pyrite-type MgTe2 (100); r2SCAN+rVV10; surface energy 0.4 J m-2
Y2FeGe4 in P2_1, #4; DFT-r2SCAN; enthalpy of formation -0.6 eV/atom